Simulation summary

* MnGaGe in P4/nmm, +0.75% shear strain between [110] and [001]: PBEsol lowest optical-branch frequency at the BZ center (negative for an imaginary mode) 100.1 cm^-1
* TaAl₂W₃ in P4/mmm: r2SCAN lowest optical-branch frequency at the BZ center (negative for an imaginary mode) 100.5 cm^-1